DFT results

transition-state theory on optB88-vdW//r²SCAN+rVV10 (no better than guessing on published processes) predicts that the initial uptake of HfCl4 after the inhibitor butyl(dimethylamino)dimethylsilane (100 Pa; a layer with a one-molecule gap in each cell wherever it stays) on pristine W(110) compared with an amorphous Si3N4 surface carrying 4.3 NH2 and 4.3 NH groups per nm² (P_prec = 10 Pa) (remark: r2SCAN+rVV10 missed its lab check on sticking probabilities; first steps on ideal surfaces, not a film's selectivity; one patch of a glass that a learned potential made; the slab has a lower form; this approach missed its lab check on selectivity; uptake on Si3N4 may be too high; uptake on W(110) is rough) has a log10(R_W(110)/R_Si3N4) for uptake at 150 °C of -0.1, a log10(R_W(110)/R_Si3N4) for uptake at 250 °C of -0.4 and a log10(R_W(110)/R_Si3N4) for uptake at 350 °C of -0.9.